Computed values

r2SCAN predicts that Ru3Al2 (I4/mmm, tetragonal) has a B_0 of 240 GPa.

r2SCAN gives BaPbS4 (C2, monoclinic) a B_0 of 37 GPa.

r2SCAN+rVV10 predicts that InBAs2 (I-42d, tetragonal) has a B_0 of 91 GPa.

r2SCAN gives Re4OsN (P-6m2, hexagonal) a B_0 of 414 GPa.

r2SCAN predicts that Co3Pd (R-3m, rhombohedral) has a B_0 of 198 GPa.

r2SCAN predicts that SnPO4 (C2) has a B_0 of 33 GPa.

r2SCAN+U gives Ca4Ni3Sc(P2O7)4 (P1, triclinic) a B_0 of 86 GPa.

r2SCAN gives YRuSi (P4/nmm) a B_0 of 111 GPa.

r2SCAN+rVV10 gives LaGdBi30O16Se32 (Pm) a B_0 of 66 GPa.

r2SCAN+rVV10 gives NaScBi (I4/mmm, tetragonal) a B_0 of 32 GPa.

r2SCAN gives Cu2SiSe3 (Cc, monoclinic) a B_0 of 70 GPa.

r2SCAN+U+rVV10 predicts that PbFe6(SO4)4(OH)12 (R-3m) has a B_0 of 60 GPa.

r2SCAN predicts that Hf5Sb3As (P63/mcm) has a B_0 of 127 GPa.

r2SCAN gives Ac4Be3O9 (I213, cubic) a B_0 of 118 GPa.

r2SCAN predicts that CaCoRuSi2 (I-4m2) has a B_0 of 122 GPa.

r2SCAN predicts that Ba3O2(O2) (I4/mmm, tetragonal) has a B_0 of 66 GPa.